Within PBE, the (10-10) facet of hexagonal titanium monosulfide (No. 194) (11.0 Å film) is found to have a WF of 3.97 eV.
monoclinic RuIr3O8 (No. 12) was studied in TPSS, where its D(E) averaged from about 0.4 eV below to about 0.4 eV above E_F equals 0.467 states/eV per atom.
orthorhombic Zr2SiGe (No. 31) was studied in PBE (remark: doubtful: it includes the strain energy of another functional's geometry), where its formation energy per atom equals -0.86 eV/atom.
Within PBEsol, the (11-20) surface of LiPd (P-6m2) (8.2 Å film) is found to have a theoretical VBM–CBM gap of 0.00 eV.